Task: estimate the DFT-PBEsol result for a platinum-on-rhodium substitution in CrRh₃ (#221) (dopant: Pt, 16.7%).
Answer: density of states within about 0.4 eV of the Fermi level 0.993 states/eV per atom, spin polarisation near the Fermi level 39.04 %, net spin moment of the cell 2.794 μB and largest spin moment on one atom 1.891 μB

Q: What does PBEsol+DMFT give for RhCo (#123)?
A: The largest lasting moment of a d shell in the paramagnet is 1.022 μB, the largest instantaneous moment of a d shell is 1.759 μB and the mass enhancement of the quasiparticles is 2.293.

Q: What does PBEsol+DMFT give for Mn4C (Pm-3m)?
A: The largest lasting moment of a d shell in the paramagnet is 3.799 μB and the largest instantaneous moment of a d shell is 3.919 μB.

Q: What does DFT-r2SCAN give for K₄Pd₂Te₃Se (#8)?
A: The elastic Debye temperature is 126.2 K.

Q: What does r2SCAN+rVV10 give for the (100) surface of Ti2RuB2 (P4/mbm) (11.6 Å film)?
A: The work function is 3.90 eV.

Q: What does PBEsol+D3(BJ) give for the (001) surface of CaMgS2 (Cmcm) (10.9 Å film) (remark: doubtful: it includes the strain energy of another functional's geometry)?
A: The surface energy is 0.62 J/m².

Task: estimate the DFT-r2SCAN result for orthorhombic Co₂Si.
Answer: density of states within about 0.4 eV of the Fermi level 0.668 states/eV per atom, spin polarisation near the Fermi level -29.97 % and largest spin moment on one atom 1.034 μB

Task: estimate the RPA@r2SCAN result for FeRuP₂ (#5) (remark: doubtful: it includes the strain energy of another functional's geometry).
Answer: energy of mixing from RuP and FeP in the Immm structure 24.48 meV/atom